DFT results

* (11-20)-oriented Hf2Ti2C3N surface (space group R-3m), film thickness 6.3 Å: DFT-r2SCAN specific surface energy 3.31 J m⁻²
* (110)-oriented KIn2ClBr2 surface (space group I4/mmm), film thickness 12.9 Å: optB86b-vdW (remark: doubtful: it includes the strain energy of another functional's geometry) specific surface energy 0.15 J m⁻²
* (100)-oriented SrPdAl3 surface (space group I4mm), film thickness 10.8 Å: DFT-r2SCAN specific surface energy 1.10 J m⁻²
* (10-10)-oriented Al2O3 surface (space group P6_3/mmc), film thickness 5.2 Å: DFT-r2SCAN specific surface energy 1.41 J m⁻² [lab value: Al2O3 (phase not stated): mean surface energy = 0.905 J/m² (face)]
* (010)-oriented Sr2Pt2In surface (space group C2/c), film thickness 8.9 Å: vdW-DF2 (remark: doubtful: it includes the strain energy of another functional's geometry) specific surface energy 0.99 J m⁻²
* (11-20)-oriented O3-NaTiS2 surface (space group R-3m), film thickness 3.5 Å: DFT-HSE06 (remark: doubtful: it includes the strain energy of another functional's geometry) specific surface energy 0.41 J m⁻²
* (010)-oriented Sr2AlGeP surface (space group P2_1/m), film thickness 12.7 Å: PET-OMAD-S (machine-learned potential) specific surface energy 0.83 J m⁻²
* (11-20)-oriented ScRu2CoGa4 surface (space group R-3m), film thickness 6.4 Å: DFT-r2SCAN specific surface energy 1.52 J m⁻²
* (010)-oriented orthorhombic ZnSnN2 surface (space group Pna2_1), film thickness 10.1 Å: DFT-r2SCAN specific surface energy 1.63 J m⁻²
* (100)-oriented Rb2AgAuH6 surface (space group I4/mmm), film thickness 8.7 Å: DFT (LDA) (remark: doubtful: it includes the strain energy of another functional's geometry) specific surface energy 0.35 J m⁻²
* (010)-oriented La2Ru2Ga2C surface (space group C2/m), film thickness 10.6 Å: DFT-HSE06 (remark: doubtful: it includes the strain energy of another functional's geometry) specific surface energy 1.67 J m⁻²
* PtAl4Ge (space group P4/mmm), (101) surface, 6.9 Å film: r2SCAN+SOC (remark: doubtful: it includes the strain energy of another functional's geometry) specific surface energy 0.98 J m⁻²
* (110)-oriented NaO2 surface (space group Pa-3), film thickness 7.7 Å: DFT-r2SCAN (remark: doubtful: the cells may be in different spin or electronic states, so their differences needn't come from the stated change) specific surface energy -0.01 J m⁻²
* (110)-oriented Fr2RbLuF6 surface (space group Fm-3m), film thickness 6.8 Å: DFT-HSE06 specific surface energy 0.22 J m⁻²
* (001)-oriented AgAl3 surface (space group Pmmn), film thickness 11.1 Å: EAM (force field) specific surface energy 1.02 J m⁻²
* (11-20)-oriented HgGa4P4Se surface (space group R3m), film thickness 5.8 Å: DFT-HSE06 specific surface energy 0.68 J m⁻²